{"compound": "iron platinum (100) on top of hexagonal boron nitride (0001)", "method": "r2SCAN+rVV10 with HSE06 band edges", "remark": "this method failed a lab check: a barrier's change between two metals on one substrate", "electron injection barrier [eV]": 2.18, "hole injection barrier [eV]": 3.34}
{"compound": "platinum silicide contact to silicon(111), with Li segregated at the interface", "method": "r2SCAN with HSE06 band edges", "remark": "this method failed its lab check", "electron injection barrier [eV]": 0.63, "hole injection barrier [eV]": 0.49}